DFT results

When Ba4Ga3Pb (Pmm2) is calculated with MACE-MPA-0 (machine-learned potential), the lowest zone-centre optic mode frequency (negative when imaginary) is 13.65 cm-1.
We ran HSE03 on cadmium aluminum oxide (Imma) and found that its lowest zone-centre optic mode frequency (negative when imaginary) is 81.14 cm-1.
We ran PET-OMAD-S (machine-learned potential) on CsTl2NbTe4 (I-42m) and found that its lowest zone-centre optic mode frequency (negative when imaginary) is 10.74 cm-1.
We ran r2SCAN+rVV10 on ludlockite PbFe4As10O22 (-0.5% biaxial strain in the (001) plane) (remark: not the ground state) and found that its lowest zone-centre optic mode frequency (negative when imaginary) is 37.30 cm-1.
We ran PET-OMat-S (machine-learned potential) on Zn2SbMn3O8 (R-3m) (remark: not the ground state) and found that its lowest zone-centre optic mode frequency (negative when imaginary) is -147.7 cm-1.
We ran SevenNet-0 (machine-learned potential) on CdOsF6 (R-3) and found that its lowest zone-centre optic mode frequency (negative when imaginary) is 89.74 cm-1.
We ran CHGNet 0.3.0 (machine-learned potential) on Pb2CuWO6 (Fm-3m) and found that its lowest zone-centre optic mode frequency (negative when imaginary) is -201.2 cm-1.
When TiWS3Se (R3m) is calculated with GFN1-xTB (tight binding) (remark: doubtful: it relaxed to a cell whose proportions differ from the given one's by over 8%), the lowest zone-centre optic mode frequency (negative when imaginary) is 19.97 cm-1.
When AuCu3-type uranium trialuminide (+2.25% uniaxial strain along [001]) is calculated with DFT-PBEsol (remark: not the ground state), the lowest zone-centre optic mode frequency (negative when imaginary) is 174.3 cm-1.
We ran DFT-r2SCAN on Pd4NiCuSn2 (Pmmm) (+1.5% shear strain between [010] and [001]) and found that its lowest zone-centre optic mode frequency (negative when imaginary) is 83.61 cm-1.
We ran PET-MAD-S 1.6 (machine-learned potential) on Mg3PdGa2Al3 (P-62m) and found that its lowest zone-centre optic mode frequency (negative when imaginary) is 114.0 cm-1.
We ran PET-OMat-S (machine-learned potential) on VMoSi (Pnma) and found that its lowest zone-centre optic mode frequency (negative when imaginary) is 114.2 cm-1.